Calculated properties

In1 Li1 Pd1 Zr1 (F-43m, cubic), temperature: 300, mass of: Zr, mass: 178.5 by Boltzmann equation in r²SCAN, with Zr's mass set to 178.5 => orientation-averaged phonon thermal conductivity at 300 K from the Boltzmann transport equation using r²SCAN and a modified mass for one element 10.89 W m-1 K-1, lattice thermal conductivity along the most conductive direction at 300 K (BTE, r2SCAN, atomic mass of one element changed) 10.89 W m-1 K-1, lowest directional κL at 300 K (r2SCAN, phonon BTE, mass of one element altered) 10.89 W m-1 K-1, κ_lat anisotropy ratio (max/min) at 300 K from the r2SCAN phonon BTE with mass substitution on a single element 1.00, κ_lat (avg., isotopically pure, 300 K, r2SCAN-BTE, mass of one element modified) 12.02 W m-1 K-1, average frequency-normalised phonon broadening at 300 K from Boltzmann transport in r2SCAN with a modified mass for one element 0.51 %
BaYbHf2O6 (Pmn21), temperature: 300, mass of: Yb, mass: 40.0 by Boltzmann equation in r²SCAN, with Yb's mass set to 40 => orientation-averaged phonon thermal conductivity at 300 K from the Boltzmann transport equation using r²SCAN and a modified mass for one element 3.98 W m-1 K-1, lattice thermal conductivity along the most conductive direction at 300 K (BTE, r2SCAN, atomic mass of one element changed) 4.14 W m-1 K-1, lowest directional κL at 300 K (r2SCAN, phonon BTE, mass of one element altered) 3.87 W m-1 K-1, κ_lat anisotropy ratio (max/min) at 300 K from the r2SCAN phonon BTE with mass substitution on a single element 1.07, κ_lat (avg., isotopically pure, 300 K, r2SCAN-BTE, mass of one element modified) 4.00 W m-1 K-1, average frequency-normalised phonon broadening at 300 K from Boltzmann transport in r2SCAN with a modified mass for one element 2.61 %
ZnSc2O4 (Fd-3m), temperature: 300, mass of: Zn, mass: 200.0 by Boltzmann equation in r²SCAN, with Zn's mass set to 200 => orientation-averaged phonon thermal conductivity at 300 K from the Boltzmann transport equation using r²SCAN and a modified mass for one element 11.85 W m-1 K-1, lattice thermal conductivity along the most conductive direction at 300 K (BTE, r2SCAN, atomic mass of one element changed) 11.85 W m-1 K-1, lowest directional κL at 300 K (r2SCAN, phonon BTE, mass of one element altered) 11.85 W m-1 K-1, κ_lat anisotropy ratio (max/min) at 300 K from the r2SCAN phonon BTE with mass substitution on a single element 1.00, κ_lat (avg., isotopically pure, 300 K, r2SCAN-BTE, mass of one element modified) 12.03 W m-1 K-1, average frequency-normalised phonon broadening at 300 K from Boltzmann transport in r2SCAN with a modified mass for one element 1.70 %
Al1 Mg2 N4 Sb1 (I-4, tetragonal), temperature: 300, mass of: Al, mass: 69.7 by Boltzmann equation in r²SCAN, with Al's mass set to 69.7 => orientation-averaged phonon thermal conductivity at 300 K from the Boltzmann transport equation using r²SCAN and a modified mass for one element 54.43 W m-1 K-1, lattice thermal conductivity along the most conductive direction at 300 K (BTE, r2SCAN, atomic mass of one element changed) 56.79 W m-1 K-1, lowest directional κL at 300 K (r2SCAN, phonon BTE, mass of one element altered) 53.26 W m-1 K-1, κ_lat anisotropy ratio (max/min) at 300 K from the r2SCAN phonon BTE with mass substitution on a single element 1.07, κ_lat (avg., isotopically pure, 300 K, r2SCAN-BTE, mass of one element modified) 56.02 W m-1 K-1, average frequency-normalised phonon broadening at 300 K from Boltzmann transport in r2SCAN with a modified mass for one element 0.39 %
CaTeO3 (Pnma), temperature: 300, mass of: Ca, mass: 200.0 by Boltzmann equation in r²SCAN, with Ca's mass set to 200 => orientation-averaged phonon thermal conductivity at 300 K from the Boltzmann transport equation using r²SCAN and a modified mass for one element 4.63 W m-1 K-1, lattice thermal conductivity along the most conductive direction at 300 K (BTE, r2SCAN, atomic mass of one element changed) 4.99 W m-1 K-1, lowest directional κL at 300 K (r2SCAN, phonon BTE, mass of one element altered) 3.93 W m-1 K-1, κ_lat anisotropy ratio (max/min) at 300 K from the r2SCAN phonon BTE with mass substitution on a single element 1.27, κ_lat (avg., isotopically pure, 300 K, r2SCAN-BTE, mass of one element modified) 4.73 W m-1 K-1, average frequency-normalised phonon broadening at 300 K from Boltzmann transport in r2SCAN with a modified mass for one element 2.45 %
MnGeO4 (Cmmm), temperature: 300, mass of: Mn, mass: 28.1 by Boltzmann equation in r²SCAN, with Mn's mass set to 28.1 (remark: without scattering by spins) => orientation-averaged phonon thermal conductivity at 300 K from the Boltzmann transport equation using r²SCAN and a modified mass for one element 45.40 W m-1 K-1, lattice thermal conductivity along the most conductive direction at 300 K (BTE, r2SCAN, atomic mass of one element changed) 64.07 W m-1 K-1, lowest directional κL at 300 K (r2SCAN, phonon BTE, mass of one element altered) 32.53 W m-1 K-1, κ_lat anisotropy ratio (max/min) at 300 K from the r2SCAN phonon BTE with mass substitution on a single element 1.97, κ_lat (avg., isotopically pure, 300 K, r2SCAN-BTE, mass of one element modified) 47.21 W m-1 K-1, κph,a (300 K, r2SCAN BTE, modified mass for one atomic species) 39.61 W m-1 K-1
Be2GeO4 (R-3), temperature: 300, mass of: Be, mass: 45.0 by Boltzmann equation in r²SCAN, with Be's mass set to 45 => orientation-averaged phonon thermal conductivity at 300 K from the Boltzmann transport equation using r²SCAN and a modified mass for one element 26.85 W m-1 K-1, lattice thermal conductivity along the most conductive direction at 300 K (BTE, r2SCAN, atomic mass of one element changed) 37.00 W m-1 K-1, lowest directional κL at 300 K (r2SCAN, phonon BTE, mass of one element altered) 21.77 W m-1 K-1, κ_lat anisotropy ratio (max/min) at 300 K from the r2SCAN phonon BTE with mass substitution on a single element 1.70, κ_lat (avg., isotopically pure, 300 K, r2SCAN-BTE, mass of one element modified) 27.33 W m-1 K-1, average frequency-normalised phonon broadening at 300 K from Boltzmann transport in r2SCAN with a modified mass for one element 0.79 %
Ga4 Ge19 Rb4 (P-43n, cubic), temperature: 300, mass of: Rb, mass: 134.0 by Boltzmann equation in r²SCAN, with Rb's mass set to 134 => orientation-averaged phonon thermal conductivity at 300 K from the Boltzmann transport equation using r²SCAN and a modified mass for one element 3.03 W m-1 K-1, lattice thermal conductivity along the most conductive direction at 300 K (BTE, r2SCAN, atomic mass of one element changed) 3.03 W m-1 K-1, lowest directional κL at 300 K (r2SCAN, phonon BTE, mass of one element altered) 3.03 W m-1 K-1, κ_lat anisotropy ratio (max/min) at 300 K from the r2SCAN phonon BTE with mass substitution on a single element 1.00, κ_lat (avg., isotopically pure, 300 K, r2SCAN-BTE, mass of one element modified) 3.11 W m-1 K-1, average frequency-normalised phonon broadening at 300 K from Boltzmann transport in r2SCAN with a modified mass for one element 0.63 %
Ag1 Cs2 Ga1 In2 Te6 (C2/c, monoclinic), temperature: 300, mass of: Ga, mass: 114.8 by Boltzmann equation in r²SCAN, with Ga's mass set to 114.8 => orientation-averaged phonon thermal conductivity at 300 K from the Boltzmann transport equation using r²SCAN and a modified mass for one element 0.35 W m-1 K-1, lattice thermal conductivity along the most conductive direction at 300 K (BTE, r2SCAN, atomic mass of one element changed) 0.42 W m-1 K-1, lowest directional κL at 300 K (r2SCAN, phonon BTE, mass of one element altered) 0.22 W m-1 K-1, κ_lat anisotropy ratio (max/min) at 300 K from the r2SCAN phonon BTE with mass substitution on a single element 1.87, κ_lat (avg., isotopically pure, 300 K, r2SCAN-BTE, mass of one element modified) 0.35 W m-1 K-1, average frequency-normalised phonon broadening at 300 K from Boltzmann transport in r2SCAN with a modified mass for one element 3.35 %
Cd1 Rb1 S3 Tl1 (Cc, monoclinic), temperature: 300, mass of: S, mass: 79.0 by Boltzmann equation in r²SCAN+rVV10, with S's mass set to 79 => orientation-averaged phonon thermal conductivity at 300 K from the Boltzmann transport equation using r²SCAN and a modified mass for one element 0.37 W m-1 K-1, lattice thermal conductivity along the most conductive direction at 300 K (BTE, r2SCAN, atomic mass of one element changed) 0.44 W m-1 K-1, lowest directional κL at 300 K (r2SCAN, phonon BTE, mass of one element altered) 0.25 W m-1 K-1, κ_lat anisotropy ratio (max/min) at 300 K from the r2SCAN phonon BTE with mass substitution on a single element 1.72, κ_lat (avg., isotopically pure, 300 K, r2SCAN-BTE, mass of one element modified) 0.37 W m-1 K-1, average frequency-normalised phonon broadening at 300 K from Boltzmann transport in r2SCAN with a modified mass for one element 5.74 %
Be4 Se1 Te3 (P-43m, cubic), temperature: 300, mass of: Se, mass: 127.6 by Boltzmann equation in r²SCAN, with Se's mass set to 127.6 => orientation-averaged phonon thermal conductivity at 300 K from the Boltzmann transport equation using r²SCAN and a modified mass for one element 49.06 W m-1 K-1, lattice thermal conductivity along the most conductive direction at 300 K (BTE, r2SCAN, atomic mass of one element changed) 49.06 W m-1 K-1, lowest directional κL at 300 K (r2SCAN, phonon BTE, mass of one element altered) 49.06 W m-1 K-1, κ_lat anisotropy ratio (max/min) at 300 K from the r2SCAN phonon BTE with mass substitution on a single element 1.00, κ_lat (avg., isotopically pure, 300 K, r2SCAN-BTE, mass of one element modified) 69.59 W m-1 K-1, average frequency-normalised phonon broadening at 300 K from Boltzmann transport in r2SCAN with a modified mass for one element 0.37 %
H1 O1 Tm1 (P2_1/c, monoclinic), temperature: 300, mass of: O, mass: 24.0 by Boltzmann equation in r²SCAN, with O's mass set to 24 => orientation-averaged phonon thermal conductivity at 300 K from the Boltzmann transport equation using r²SCAN and a modified mass for one element 21.13 W m-1 K-1, lattice thermal conductivity along the most conductive direction at 300 K (BTE, r2SCAN, atomic mass of one element changed) 27.33 W m-1 K-1, lowest directional κL at 300 K (r2SCAN, phonon BTE, mass of one element altered) 13.40 W m-1 K-1, κ_lat anisotropy ratio (max/min) at 300 K from the r2SCAN phonon BTE with mass substitution on a single element 2.04, κ_lat (avg., isotopically pure, 300 K, r2SCAN-BTE, mass of one element modified) 21.15 W m-1 K-1, average frequency-normalised phonon broadening at 300 K from Boltzmann transport in r2SCAN with a modified mass for one element 1.20 %
RbRaYWO6 (F-43m), temperature: 300, mass of: Ra, mass: 137.3 by Boltzmann equation in r²SCAN, with Ra's mass set to 137.3 => orientation-averaged phonon thermal conductivity at 300 K from the Boltzmann transport equation using r²SCAN and a modified mass for one element 6.35 W m-1 K-1, lattice thermal conductivity along the most conductive direction at 300 K (BTE, r2SCAN, atomic mass of one element changed) 6.35 W m-1 K-1, lowest directional κL at 300 K (r2SCAN, phonon BTE, mass of one element altered) 6.35 W m-1 K-1, κ_lat anisotropy ratio (max/min) at 300 K from the r2SCAN phonon BTE with mass substitution on a single element 1.00, κ_lat (avg., isotopically pure, 300 K, r2SCAN-BTE, mass of one element modified) 6.39 W m-1 K-1, average frequency-normalised phonon broadening at 300 K from Boltzmann transport in r2SCAN with a modified mass for one element 1.72 %
O4 Rh1 Ta1 (I4_1md, tetragonal), temperature: 300, mass of: Rh, mass: 27.0 by Boltzmann equation in r²SCAN, with Rh's mass set to 27 => orientation-averaged phonon thermal conductivity at 300 K from the Boltzmann transport equation using r²SCAN and a modified mass for one element 14.93 W m-1 K-1, lattice thermal conductivity along the most conductive direction at 300 K (BTE, r2SCAN, atomic mass of one element changed) 15.01 W m-1 K-1, lowest directional κL at 300 K (r2SCAN, phonon BTE, mass of one element altered) 14.89 W m-1 K-1, κ_lat anisotropy ratio (max/min) at 300 K from the r2SCAN phonon BTE with mass substitution on a single element 1.01, κ_lat (avg., isotopically pure, 300 K, r2SCAN-BTE, mass of one element modified) 14.94 W m-1 K-1, average frequency-normalised phonon broadening at 300 K from Boltzmann transport in r2SCAN with a modified mass for one element 1.08 %
S1 Si1 Te1 (I2_12_12_1, orthorhombic), temperature: 300, mass of: Te, mass: 32.1 by Boltzmann equation in r²SCAN+rVV10, with Te's mass set to 32.1 => orientation-averaged phonon thermal conductivity at 300 K from the Boltzmann transport equation using r²SCAN and a modified mass for one element 6.25 W m-1 K-1, lattice thermal conductivity along the most conductive direction at 300 K (BTE, r2SCAN, atomic mass of one element changed) 7.17 W m-1 K-1, lowest directional κL at 300 K (r2SCAN, phonon BTE, mass of one element altered) 5.22 W m-1 K-1, κ_lat anisotropy ratio (max/min) at 300 K from the r2SCAN phonon BTE with mass substitution on a single element 1.37, κ_lat (avg., isotopically pure, 300 K, r2SCAN-BTE, mass of one element modified) 6.36 W m-1 K-1, average frequency-normalised phonon broadening at 300 K from Boltzmann transport in r2SCAN with a modified mass for one element 0.82 %
delafossite CuGaO2 (R-3m), temperature: 300, mass of: Cu, mass: 7.0 by Boltzmann equation in r²SCAN, with Cu's mass set to 7 => orientation-averaged phonon thermal conductivity at 300 K from the Boltzmann transport equation using r²SCAN and a modified mass for one element 33.62 W m-1 K-1, lattice thermal conductivity along the most conductive direction at 300 K (BTE, r2SCAN, atomic mass of one element changed) 42.02 W m-1 K-1, lowest directional κL at 300 K (r2SCAN, phonon BTE, mass of one element altered) 29.42 W m-1 K-1, κ_lat anisotropy ratio (max/min) at 300 K from the r2SCAN phonon BTE with mass substitution on a single element 1.43, κ_lat (avg., isotopically pure, 300 K, r2SCAN-BTE, mass of one element modified) 34.02 W m-1 K-1, average frequency-normalised phonon broadening at 300 K from Boltzmann transport in r2SCAN with a modified mass for one element 1.54 %
La4 O13 Pb1 Si3 (P6_3, hexagonal), temperature: 300, mass of: Pb, mass: 137.3 by Boltzmann equation in r²SCAN, with Pb's mass set to 137.3 => orientation-averaged phonon thermal conductivity at 300 K from the Boltzmann transport equation using r²SCAN and a modified mass for one element 1.22 W m-1 K-1, lattice thermal conductivity along the most conductive direction at 300 K (BTE, r2SCAN, atomic mass of one element changed) 1.37 W m-1 K-1, lowest directional κL at 300 K (r2SCAN, phonon BTE, mass of one element altered) 1.14 W m-1 K-1, κ_lat anisotropy ratio (max/min) at 300 K from the r2SCAN phonon BTE with mass substitution on a single element 1.20, κ_lat (avg., isotopically pure, 300 K, r2SCAN-BTE, mass of one element modified) 1.23 W m-1 K-1, average frequency-normalised phonon broadening at 300 K from Boltzmann transport in r2SCAN with a modified mass for one element 4.98 %
ZnInPS (R3m), temperature: 300, mass of: S, mass: 16.0 by Boltzmann equation in r²SCAN+rVV10, with S's mass set to 16 => orientation-averaged phonon thermal conductivity at 300 K from the Boltzmann transport equation using r²SCAN and a modified mass for one element 17.10 W m-1 K-1, lattice thermal conductivity along the most conductive direction at 300 K (BTE, r2SCAN, atomic mass of one element changed) 17.28 W m-1 K-1, lowest directional κL at 300 K (r2SCAN, phonon BTE, mass of one element altered) 17.00 W m-1 K-1, κ_lat anisotropy ratio (max/min) at 300 K from the r2SCAN phonon BTE with mass substitution on a single element 1.02, κ_lat (avg., isotopically pure, 300 K, r2SCAN-BTE, mass of one element modified) 17.51 W m-1 K-1, average frequency-normalised phonon broadening at 300 K from Boltzmann transport in r2SCAN with a modified mass for one element 1.04 %
LiB3O5 (P21), temperature: 300, mass of: Li, mass: 2.0 by Boltzmann equation in r²SCAN, with Li's mass set to 2 => orientation-averaged phonon thermal conductivity at 300 K from the Boltzmann transport equation using r²SCAN and a modified mass for one element 7.27 W m-1 K-1, lattice thermal conductivity along the most conductive direction at 300 K (BTE, r2SCAN, atomic mass of one element changed) 9.36 W m-1 K-1, lowest directional κL at 300 K (r2SCAN, phonon BTE, mass of one element altered) 4.19 W m-1 K-1, κ_lat anisotropy ratio (max/min) at 300 K from the r2SCAN phonon BTE with mass substitution on a single element 2.23, κ_lat (avg., isotopically pure, 300 K, r2SCAN-BTE, mass of one element modified) 7.30 W m-1 K-1, average frequency-normalised phonon broadening at 300 K from Boltzmann transport in r2SCAN with a modified mass for one element 5.10 %
Be2 Ge1 N4 Si1 (Pmn2_1, orthorhombic), temperature: 300, mass of: Ge, mass: 28.1 by Boltzmann equation in r²SCAN, with Ge's mass set to 28.1 => orientation-averaged phonon thermal conductivity at 300 K from the Boltzmann transport equation using r²SCAN and a modified mass for one element 135.57 W m-1 K-1, lattice thermal conductivity along the most conductive direction at 300 K (BTE, r2SCAN, atomic mass of one element changed) 158.65 W m-1 K-1, lowest directional κL at 300 K (r2SCAN, phonon BTE, mass of one element altered) 113.78 W m-1 K-1, κ_lat anisotropy ratio (max/min) at 300 K from the r2SCAN phonon BTE with mass substitution on a single element 1.39, κ_lat (avg., isotopically pure, 300 K, r2SCAN-BTE, mass of one element modified) 146.74 W m-1 K-1, average frequency-normalised phonon broadening at 300 K from Boltzmann transport in r2SCAN with a modified mass for one element 0.17 %
CuAu-ordered GaAlN2 (P-4m2, tetragonal), temperature: 300, grain: 20, mass of: Al, mass: 69.7 by Boltzmann equation in r²SCAN, with Al's mass set to 69.7 => orientation-averaged phonon thermal conductivity at 300 K from the Boltzmann transport equation using r²SCAN and a modified mass for one element 225.97 W m-1 K-1, lattice thermal conductivity along the most conductive direction at 300 K (BTE, r2SCAN, atomic mass of one element changed) 231.08 W m-1 K-1, lowest directional κL at 300 K (r2SCAN, phonon BTE, mass of one element altered) 215.75 W m-1 K-1, κ_lat anisotropy ratio (max/min) at 300 K from the r2SCAN phonon BTE with mass substitution on a single element 1.07, κ_lat (avg., isotopically pure, 300 K, r2SCAN-BTE, mass of one element modified) 284.84 W m-1 K-1, average frequency-normalised phonon broadening at 300 K from Boltzmann transport in r2SCAN with a modified mass for one element 0.18 %
hafnium germanate (Cmmm, orthorhombic), temperature: 300, grain: 20, mass of: Ge, mass: 118.7 by Boltzmann equation in r²SCAN, with Ge's mass set to 118.7 => orientation-averaged phonon thermal conductivity at 300 K from the Boltzmann transport equation using r²SCAN and a modified mass for one element 19.87 W m-1 K-1, lattice thermal conductivity along the most conductive direction at 300 K (BTE, r2SCAN, atomic mass of one element changed) 23.29 W m-1 K-1, lowest directional κL at 300 K (r2SCAN, phonon BTE, mass of one element altered) 15.63 W m-1 K-1, κ_lat anisotropy ratio (max/min) at 300 K from the r2SCAN phonon BTE with mass substitution on a single element 1.49, κ_lat (avg., isotopically pure, 300 K, r2SCAN-BTE, mass of one element modified) 20.14 W m-1 K-1, average frequency-normalised phonon broadening at 300 K from Boltzmann transport in r2SCAN with a modified mass for one element 2.00 %
magnesium aluminum oxide spinel (Fd-3m, cubic), temperature: 300, mass of: Al, mass: 58.9 by Boltzmann equation in r²SCAN, with Al's mass set to 58.9 => orientation-averaged phonon thermal conductivity at 300 K from the Boltzmann transport equation using r²SCAN and a modified mass for one element 30.47 W m-1 K-1, lattice thermal conductivity along the most conductive direction at 300 K (BTE, r2SCAN, atomic mass of one element changed) 30.47 W m-1 K-1, lowest directional κL at 300 K (r2SCAN, phonon BTE, mass of one element altered) 30.47 W m-1 K-1, κ_lat anisotropy ratio (max/min) at 300 K from the r2SCAN phonon BTE with mass substitution on a single element 1.00, κ_lat (avg., isotopically pure, 300 K, r2SCAN-BTE, mass of one element modified) 30.66 W m-1 K-1, average frequency-normalised phonon broadening at 300 K from Boltzmann transport in r2SCAN with a modified mass for one element 1.07 %
P4 Si1 Sn1 Zn2 (I-4, tetragonal), temperature: 300, mass of: P, mass: 74.9 by Boltzmann equation in r²SCAN+rVV10, with P's mass set to 74.9 => orientation-averaged phonon thermal conductivity at 300 K from the Boltzmann transport equation using r²SCAN and a modified mass for one element 20.85 W m-1 K-1, lattice thermal conductivity along the most conductive direction at 300 K (BTE, r2SCAN, atomic mass of one element changed) 21.17 W m-1 K-1, lowest directional κL at 300 K (r2SCAN, phonon BTE, mass of one element altered) 20.20 W m-1 K-1, κ_lat anisotropy ratio (max/min) at 300 K from the r2SCAN phonon BTE with mass substitution on a single element 1.05, κ_lat (avg., isotopically pure, 300 K, r2SCAN-BTE, mass of one element modified) 21.70 W m-1 K-1, average frequency-normalised phonon broadening at 300 K from Boltzmann transport in r2SCAN with a modified mass for one element 0.48 %
Mg1 S4 Zn3 (I-42m, tetragonal), temperature: 300, mass of: Zn, mass: 141.8 by Boltzmann equation in r²SCAN+rVV10, with Zn's mass set to 141.8 => orientation-averaged phonon thermal conductivity at 300 K from the Boltzmann transport equation using r²SCAN and a modified mass for one element 13.83 W m-1 K-1, lattice thermal conductivity along the most conductive direction at 300 K (BTE, r2SCAN, atomic mass of one element changed) 13.89 W m-1 K-1, lowest directional κL at 300 K (r2SCAN, phonon BTE, mass of one element altered) 13.72 W m-1 K-1, κ_lat anisotropy ratio (max/min) at 300 K from the r2SCAN phonon BTE with mass substitution on a single element 1.01, κ_lat (avg., isotopically pure, 300 K, r2SCAN-BTE, mass of one element modified) 15.17 W m-1 K-1, average frequency-normalised phonon broadening at 300 K from Boltzmann transport in r2SCAN with a modified mass for one element 0.80 %
chalcopyrite ZGP (I-42d, tetragonal), temperature: 300, mass of: Zn, mass: 28.1 by Boltzmann equation in r²SCAN, with Zn's mass set to 28.1 => orientation-averaged phonon thermal conductivity at 300 K from the Boltzmann transport equation using r²SCAN and a modified mass for one element 43.69 W m-1 K-1, lattice thermal conductivity along the most conductive direction at 300 K (BTE, r2SCAN, atomic mass of one element changed) 45.94 W m-1 K-1, lowest directional κL at 300 K (r2SCAN, phonon BTE, mass of one element altered) 42.57 W m-1 K-1, κ_lat anisotropy ratio (max/min) at 300 K from the r2SCAN phonon BTE with mass substitution on a single element 1.08, κ_lat (avg., isotopically pure, 300 K, r2SCAN-BTE, mass of one element modified) 46.96 W m-1 K-1, average frequency-normalised phonon broadening at 300 K from Boltzmann transport in r2SCAN with a modified mass for one element 0.78 %
Mo2 S6 Si1 (P-3m1, trigonal), temperature: 300, mass of: Mo, mass: 183.8 by Boltzmann equation in r²SCAN+rVV10, with Mo's mass set to 183.8 => orientation-averaged phonon thermal conductivity at 300 K from the Boltzmann transport equation using r²SCAN and a modified mass for one element 50.39 W m-1 K-1, lattice thermal conductivity along the most conductive direction at 300 K (BTE, r2SCAN, atomic mass of one element changed) 74.95 W m-1 K-1, lowest directional κL at 300 K (r2SCAN, phonon BTE, mass of one element altered) 1.28 W m-1 K-1, κ_lat anisotropy ratio (max/min) at 300 K from the r2SCAN phonon BTE with mass substitution on a single element 58.76, κ_lat (avg., isotopically pure, 300 K, r2SCAN-BTE, mass of one element modified) 83.91 W m-1 K-1, average frequency-normalised phonon broadening at 300 K from Boltzmann transport in r2SCAN with a modified mass for one element 0.37 %
Ni1 O3 Ra1 (P6_3/mmc, hexagonal), temperature: 300, mass of: Ra, mass: 137.3 by Boltzmann equation in r²SCAN, with Ra's mass set to 137.3 => orientation-averaged phonon thermal conductivity at 300 K from the Boltzmann transport equation using r²SCAN and a modified mass for one element 19.94 W m-1 K-1, lattice thermal conductivity along the most conductive direction at 300 K (BTE, r2SCAN, atomic mass of one element changed) 51.51 W m-1 K-1, lowest directional κL at 300 K (r2SCAN, phonon BTE, mass of one element altered) 4.16 W m-1 K-1, κ_lat anisotropy ratio (max/min) at 300 K from the r2SCAN phonon BTE with mass substitution on a single element 12.38, κ_lat (avg., isotopically pure, 300 K, r2SCAN-BTE, mass of one element modified) 21.20 W m-1 K-1, average frequency-normalised phonon broadening at 300 K from Boltzmann transport in r2SCAN with a modified mass for one element 1.12 %
B2 S4 Zn1 (I-4, tetragonal), temperature: 300, mass of: Zn, mass: 9.0 by Boltzmann equation in r²SCAN, with Zn's mass set to 9 => orientation-averaged phonon thermal conductivity at 300 K from the Boltzmann transport equation using r²SCAN and a modified mass for one element 37.05 W m-1 K-1, lattice thermal conductivity along the most conductive direction at 300 K (BTE, r2SCAN, atomic mass of one element changed) 43.43 W m-1 K-1, lowest directional κL at 300 K (r2SCAN, phonon BTE, mass of one element altered) 33.85 W m-1 K-1, κ_lat anisotropy ratio (max/min) at 300 K from the r2SCAN phonon BTE with mass substitution on a single element 1.28, κ_lat (avg., isotopically pure, 300 K, r2SCAN-BTE, mass of one element modified) 38.13 W m-1 K-1, average frequency-normalised phonon broadening at 300 K from Boltzmann transport in r2SCAN with a modified mass for one element 0.52 %
Cu1 Rb1 Se4 (P2_12_12_1, orthorhombic), temperature: 300, mass of: Rb, mass: 204.4 by Boltzmann equation in r²SCAN+rVV10, with Rb's mass set to 204.4 => orientation-averaged phonon thermal conductivity at 300 K from the Boltzmann transport equation using r²SCAN and a modified mass for one element 0.55 W m-1 K-1, lattice thermal conductivity along the most conductive direction at 300 K (BTE, r2SCAN, atomic mass of one element changed) 0.89 W m-1 K-1, lowest directional κL at 300 K (r2SCAN, phonon BTE, mass of one element altered) 0.36 W m-1 K-1, κ_lat anisotropy ratio (max/min) at 300 K from the r2SCAN phonon BTE with mass substitution on a single element 2.50, κ_lat (avg., isotopically pure, 300 K, r2SCAN-BTE, mass of one element modified) 0.56 W m-1 K-1, average frequency-normalised phonon broadening at 300 K from Boltzmann transport in r2SCAN with a modified mass for one element 3.70 %
Mg3 O8 Zn1 (R-3, rhombohedral), temperature: 300, mass of: Zn, mass: 24.3 by Boltzmann equation in r²SCAN, with Zn's mass set to 24.3 => orientation-averaged phonon thermal conductivity at 300 K from the Boltzmann transport equation using r²SCAN and a modified mass for one element 29.22 W m-1 K-1, lattice thermal conductivity along the most conductive direction at 300 K (BTE, r2SCAN, atomic mass of one element changed) 29.81 W m-1 K-1, lowest directional κL at 300 K (r2SCAN, phonon BTE, mass of one element altered) 28.93 W m-1 K-1, κ_lat anisotropy ratio (max/min) at 300 K from the r2SCAN phonon BTE with mass substitution on a single element 1.03, κ_lat (avg., isotopically pure, 300 K, r2SCAN-BTE, mass of one element modified) 30.68 W m-1 K-1, average frequency-normalised phonon broadening at 300 K from Boltzmann transport in r2SCAN with a modified mass for one element 0.90 %
Al1 B2 In1 O6 (R-3, rhombohedral), temperature: 300, mass of: Al, mass: 114.8 by Boltzmann equation in r²SCAN, with Al's mass set to 114.8 => orientation-averaged phonon thermal conductivity at 300 K from the Boltzmann transport equation using r²SCAN and a modified mass for one element 17.77 W m-1 K-1, lattice thermal conductivity along the most conductive direction at 300 K (BTE, r2SCAN, atomic mass of one element changed) 18.29 W m-1 K-1, lowest directional κL at 300 K (r2SCAN, phonon BTE, mass of one element altered) 16.71 W m-1 K-1, κ_lat anisotropy ratio (max/min) at 300 K from the r2SCAN phonon BTE with mass substitution on a single element 1.09, κ_lat (avg., isotopically pure, 300 K, r2SCAN-BTE, mass of one element modified) 17.93 W m-1 K-1, average frequency-normalised phonon broadening at 300 K from Boltzmann transport in r2SCAN with a modified mass for one element 0.94 %